Simulation summary

Compound & System & Theory & Remark & Result \\
\hline
dimerized Si(100)-(2×1) surface saturated with one H atom per dimer atom & dichlorobis(cyclopentadienyl)hafnium adsorbed, in-plane cell area 1.18 nm², pressure of the gas 10 Pa & transition-state theory on optB88-vdW//r2SCAN+rVV10 & not checked against measurements & log10 θ_eq of the intact molecule at 250 °C, neglecting reactions -7.4 \\
the aqueous oxidation of the Ge-H bond of Ge(SiH3)2F-H (a cluster model of SiGe) by peracetic acid & 3 further explicit waters, etchant at 1 mol/L, multistep oxidation & r2SCAN-D4/SMD//B3LYP-D4 & this method missed its lab check; no saddle was found, so a constrained structure stands in for it & free energy of the Ge–O bond-forming transition state TS1 relative to the isolated reactants at 25 °C 27.9 kJ/mol \\